[HSE06] Y in place of Hf at the (-111) twin boundary in m-HfO2, q = -1, boundary area per solute 1.32 nm² (remark: not checked against measurements; no finite-size charge correction; the two grains differ in potential): segregation energy from a substitutional site in bulk HfO2 (negative if bound) (most stable site) = -0.68 eV